First-principles data

Mn3SiO8 (P2/m) was studied in r²SCAN+U, where its computed bandgap equals 1.09 eV.

Within HSE06, ordered Sc0.25Al0.75N (Pm-3m) is found to have a computed bandgap of 3.41 eV.

Rb3NbTe4 (I-43m) was studied in HSE06, where its computed bandgap equals 1.74 eV.

Within r²SCAN+rVV10, ZnRuF7 (C2/c) is found to have a computed bandgap of 2.00 eV.

Within HSE06, CsBiMn4Te3 (Amm2) is found to have a computed bandgap of 1.72 eV.

ZrTiVO6 (P21/c) was studied in r²SCAN+U, where its computed bandgap equals 1.13 eV.

Within HSE06, Rh3B7O13Br (F-43c) is found to have a computed bandgap of 3.11 eV.

NiCuCd2Zn2 (Amm2) was studied in r²SCAN+rVV10, where its computed bandgap equals 0.00 eV.